{"compound": "Ru (ruthenium metal)", "space_group": "P6_3/mmc, No. 194", "system": "atomic H adsorbate on the (0001)-oriented surface, unreconstructed, with the A step (close-packed, with a square microfacet), on the vicinal (01-19) surface with terraces 10.5 Å wide on average, between A and B steps in turn, one H per 8.1 Å of step, with H at the step, bonded to 2 Ru of the step's edge and 2 Ru of the step's foot", "method": "DFT-PBEsol", "height above the unrelaxed step edge [Å]": -0.56, "offset from the unrelaxed step edge towards the lower terrace [Å]": 1.26, "shortest H-Ru distance [Å]": 1.98}
{"compound": "Cu (copper)", "space_group": "Fm-3m, No. 225", "system": "foreign Al atom on the (100) crystal face, unreconstructed, with the step along [011], on the vicinal (9 -1 1) surface with terraces 11.4 Å wide, one Al per 7.6 Å of step, with Al in place of a step-edge Cu atom", "method": "DFT-PBEsol", "height above the unrelaxed step edge [Å]": -0.02, "offset from the unrelaxed step edge towards the lower terrace [Å]": -0.02, "shortest Al-Cu distance [Å]": 2.50}
{"compound": "Mo (molybdenum)", "space_group": "Im-3m, No. 229", "system": "atomic Cl adsorbate on the (110)-oriented surface, unreconstructed, with the step along [1-11], on the vicinal (5 4 -1) surface with terraces 11.5 Å wide, one Cl per 8.1 Å of step, with Cl at the step, bonded to 2 Mo of the step's edge and 1 Mo of the terrace", "method": "DFT-PBEsol", "height above the unrelaxed step edge [Å]": 1.78, "offset from the unrelaxed step edge towards the lower terrace [Å]": -0.74, "shortest Cl-Mo distance [Å]": 2.46}